Calculated properties

In1 K5 Se4(211) surface (Pbca, No. 61) by r2SCAN+rVV10 (remark: perhaps lowered by a distortion) → surface energy 0.3 J/m²
molybdenum(VI) oxide(10-10) surface (P6$_{3}$/m, No. 176), another cut by r2SCAN meta-GGA → surface energy 0.2 J/m²
Al1 Bi1 Ca1 O6 Ti1(111) surface (Pc, No. 7) by r2SCAN meta-GGA → surface energy 1.2 J/m²
alpha-zinc orthovanadate(110) surface by r2SCAN meta-GGA → surface energy 0.8 J/m²